Computed values

crystal	case	theory	conduction-band effective mass [m₀]
LiBiBr4	2D form, in-plane ε_xx = ε_yy = +0.5%	GLLB-SC	0.44